Computed values

formula	symmetry	system	method	result
Sc3Se2S	Immm	-	MACE-MPA-0 (machine-learned potential)	bulk modulus 77 GPa
K1 Se4 Ta1 Tl2	I4̄2m	neutral Tl on the K site (Tl_K), 32-atom cell, μi = μi(pure element)	GGA-PBEsol	formation energy 1.57 eV